* WSi2 (I4/mmm), N trapped at a vacancy of Si, N next to 1 Si and 4 W: r2SCAN (remark: not checked against measurements) binding energy of interstitial N to the vacancy (positive if they attract, without zero-point energy) 1.80 eV, binding energy of interstitial N to the vacancy (positive if they attract, with zero-point energy) 1.84 eV
* gaseous MgCp(SH), name: (cyclopentadienyl)(sulfanyl)magnesium: G0W0@ωB97X-D3(BJ)//ωB97X-D3(BJ) (remark: not checked against measurements) binding energy of occupied level 2 (counted from the highest, with levels of like energy grouped) 9.2 eV, binding energy of occupied level 3 (counted from the highest, with levels of like energy grouped) 9.4 eV, binding energy of occupied level 4 (counted from the highest, with levels of like energy grouped) 10.2 eV, binding energy of occupied level 5 (counted from the highest, with levels of like energy grouped) 13.2 eV, binding energy of occupied level 6 (counted from the highest, with levels of like energy grouped) 13.4 eV, binding energy of occupied level 7 (counted from the highest, with levels of like energy grouped) 13.9 eV